Ba2SnN2 (Cmce)
functional: r2SCAN
DOS at the Fermi level: 0.066 per eV per atom

Ga₄Pt₃RhCa₂ (P4̄m2)
functional: r2SCAN
CIE 1976 lightness: 83
a*: -2
b*: 6
C*: 6

GaAg₆Mg (P1̄)
functional: r2SCAN
width of the hyperbolic region: 0.00 eV
mean interband ε″ (800–2500 nm): 52

SrAuF6 (C2/m)
functional: r2SCAN
V_zz(Sr): -3.76 ×10²¹ V/m²
η_Q(Sr): 0.68
magnitude of the Sr quadrupole coupling constant: 27.8 MHz
highest zero-field quadrupole resonance frequency of the Sr nuclei: 4.45 MHz

CuAg₆Se₄ (I4̄2m)
functional: r2SCAN
plasma energy ħω_p: 3.05 eV
root-mean-square Fermi velocity: 4.91 ×10⁵ m/s
bulk resistivity × electron mean free path: 28.3 ×10⁻¹⁶ Ω m²
minimum plasma frequency: 0.81 eV
plasma frequency along the direction where it is highest: 3.70 eV
resistivity–mean free path product along the best axis: 19.5 ×10⁻¹⁶ Ω m²

LaPbRbBr₆ (P3̄1c)
functional: r2SCAN+rVV10
V_zz(Rb): 0.86 ×10²¹ V/m²
η_Q(Rb): 0.00
magnitude of the Rb quadrupole coupling constant: 2.79 MHz
highest zero-field quadrupole resonance frequency of the Rb nuclei: 1.39 MHz
V_zz(Pb): 1.13 ×10²¹ V/m²
η_Q(Pb): 0.00

Mn₄SiSb₂ (I4/mcm)
functional: r2SCAN
magnitude of the Mn spin magnetic moment with spin-orbit coupling: 3.56 μB

Sn₃PtLa₂ (Cm)
functional: r2SCAN
mean atoms-in-molecules (AIM) basin volume for La: 24.1 Å^3
mean atoms-in-molecules (AIM) basin volume for Pt: 28.0 Å^3
mean atoms-in-molecules (AIM) basin volume for Sn: 27.9 Å^3

Zn₂Cu₄Hf₃ (C2/m)
functional: r2SCAN
volume: 15.3 A^3/atom

Zn₄Ca₅Sr (P4/mmm)
functional: r2SCAN
unscreened Drude plasma energy: 4.49 eV
lowest of the three principal unscreened plasma energies: 3.76 eV
lowest plasmon energy: 9.46 eV
−ε′/ε″ (633 nm): 1.1
percentage of solar radiation absorbed by an opaque slab: 31 %
T_lum (film thickness 10 nm): 47 %

YGa3 (R-3m)
functional: r2SCAN
unscreened Drude plasma energy: 3.79 eV
lowest of the three principal unscreened plasma energies: 3.42 eV
lowest plasmon energy: 14.18 eV
−ε′/ε″ (633 nm): 0.43
percentage of solar radiation absorbed by an opaque slab: 31 %
T_lum (film thickness 10 nm): 14 %

PtCu5Al6 (Immm)
functional: r2SCAN
ε_2 at 0.5 eV excluding the intraband (Drude) term: 73
ε_2 at 0.75 eV excluding the intraband (Drude) term: 47
ε_2 at 1 eV excluding the intraband (Drude) term: 37
ε_2 at 1.25 eV excluding the intraband (Drude) term: 44
ε_2 at 1.5 eV excluding the intraband (Drude) term: 42
ε_2 at 2 eV excluding the intraband (Drude) term: 29

InLaNa₂F₈ (Pmmm)
functional: r2SCAN shifted to the HSE06 gap
threshold energy for direct absorption of 1 per micrometer: 7.12 eV
calculated absorption edge offset above E_g: 0.37 eV
threshold energy for direct absorption of 10 per micrometer: 7.68 eV
direct contribution to the absorption coefficient at 589 nm: 0.00 per μm
theoretical maximum power conversion efficiency of a 0.5 μm thick solar cell from direct absorption: 0.0 %

ZnPt₄Ni₃ (I4/mmm)
functional: r2SCAN
elastic modulus c11: 312 GPa
elastic modulus c12: 176 GPa
elastic modulus c13: 183 GPa
elastic modulus c33: 267 GPa
elastic modulus c44: 113 GPa
elastic modulus c66: 122 GPa

Zr₇CeO₁₆ (P1)
functional: r2SCAN
hole effective mass at 3° from [011̄]: 1.6 m₀
hole effective mass m_h* at 10° from the (100) normal: 2.4 m₀
hole effective mass at 10° from [011]: 21 m₀

Cu₃NiSr₂As₄ (P4̄m2)
functional: r2SCAN
calculated energy band gap: 0.00 eV

NbEu₆O₁₂ (R3̄)
functional: r2SCAN
minimum niobium–oxygen bond distance d_min: 2.01 angstrom
minimum europium–oxygen bond distance d_min: 2.22 angstrom

SnZrSe₂S₂ (Pmn2₁)
functional: r2SCAN+rVV10
electron effective mass m_e* along the b direction: 0.32 m₀
effective mass of electrons along the crystallographic a axis: 0.47 m₀
electron effective mass along c: 5.3 m₀

BeAgCsF₄ (P2₁/m)
functional: r2SCAN
electron effective mass: 0.71 m₀

FeMnHf₂ (P4/mmm)
functional: r2SCAN
bulk resistivity times mean free path along the axis where the product is largest: 8.14 ×10⁻¹⁶ Ω m²
transport spin polarisation: 28 %

Li₃Rb₂I₅ (C2/m)
functional: r2SCAN+rVV10
formation energy relative to the convex hull: 1 meV atom⁻¹
cohesive energy E_c: 2.89 eV per atom
D_calc: 3.88 g cm⁻³
formation energy with SOC: -1.496 eV per atom

Fe₉W₂Zr (R3̄m)
functional: r2SCAN
saturation magnetic polarisation J_s: 1.52 T
P(E_F): 16 %

Cs2CeHo2S6 (C2/m)
functional: r2SCAN+rVV10
mean net atomic charge of Cs from Bader analysis: 0.82 e
mean net atomic charge of Ce from Bader analysis: 1.97 e
mean net atomic charge of Ho from Bader analysis: 1.96 e
mean net atomic charge of S from Bader analysis: -1.26 e

Hf₂ON₂ (P1)
functional: r2SCAN
effective electron mass at 20° to the [101̄] direction: 0.71 m₀
electron eff. mass (16° off the (100) normal): 0.76 m₀
conduction-band effective mass at 13° to the b direction: 0.79 m₀

Al₉HfLi₂ (P4/mmm)
functional: r2SCAN
ε_2 at 0.5 eV excluding the intraband (Drude) term: 52
ε_2 at 0.75 eV excluding the intraband (Drude) term: 53
ε_2 at 1 eV excluding the intraband (Drude) term: 53
ε_2 at 1.25 eV excluding the intraband (Drude) term: 53
ε_2 at 1.5 eV excluding the intraband (Drude) term: 51
ε_2 at 2 eV excluding the intraband (Drude) term: 35

Ni₂MnMgC (P4/mmm)
functional: r2SCAN
mean atoms-in-molecules (AIM) basin volume for Mg: 5.5 Å^3
mean atoms-in-molecules (AIM) basin volume for Mn: 13.3 Å^3
mean atoms-in-molecules (AIM) basin volume for Ni: 14.6 Å^3
mean atoms-in-molecules (AIM) basin volume for C: 9.2 Å^3

Mo₂W₂Nb₃ (R3̄m)
functional: r2SCAN
elastic modulus c11: 361 GPa
elastic modulus c12: 175 GPa
elastic modulus c13: 199 GPa
elastic modulus c33: 333 GPa
elastic modulus c44: 114 GPa
elastic modulus c14: -28.0 GPa

NiErSi₂ (Cmcm)
functional: r2SCAN
modulus of rigidity: 72.2 GPa
Young's modulus: 184 GPa
Poisson coefficient: 0.27
D_calc: 7.43 g cm⁻³
B: 135 GPa
universal anisotropic index: 0.30

GaAuCuTi (F4̄3m)
functional: r2SCAN
ε_2 at 0.5 eV excluding the intraband (Drude) term: 14
ε_2 at 0.75 eV excluding the intraband (Drude) term: 34
ε_2 at 1 eV excluding the intraband (Drude) term: 31
ε_2 at 1.25 eV excluding the intraband (Drude) term: 30
ε_2 at 1.5 eV excluding the intraband (Drude) term: 19
ε_2 at 2 eV excluding the intraband (Drude) term: 15

GaCuNi₂ (P4/mmm)
functional: r2SCAN
modulus of rigidity: 81.7 GPa
Young's modulus: 214 GPa
Poisson coefficient: 0.31
D_calc: 9.20 g cm⁻³
B: 189 GPa
universal anisotropic index: 1.4

Fe5Si (P4/mmm)
functional: r2SCAN
plasma energy ħω_p: 4.52 eV
root-mean-square Fermi velocity: 4.31 ×10⁵ m/s
bulk resistivity × electron mean free path: 12.1 ×10⁻¹⁶ Ω m²
minimum plasma frequency: 4.12 eV
plasma frequency along the direction where it is highest: 4.70 eV
resistivity–mean free path product along the best axis: 12.0 ×10⁻¹⁶ Ω m²

RuGdSr₂O₆ (I4/m)
functional: r2SCAN
minimum ruthenium–oxygen bond distance d_min: 1.95 angstrom
minimum gadolinium–oxygen bond distance d_min: 2.23 angstrom
minimum strontium–oxygen bond distance d_min: 2.61 angstrom